Computed values

Calculations on Bi₂Mg₂Sr (P-3m1) with GW (G₀W₀@PBE) yield a computed Eg (direct) of 1.101 eV. Calculations on ordered BaTe₀.₂₅S₀.₇₅ (Pm-3m) with PBEsol yield a vt (polycrystal) of 2.239 km s⁻¹ and a θD from elastic constants of 227.6 K.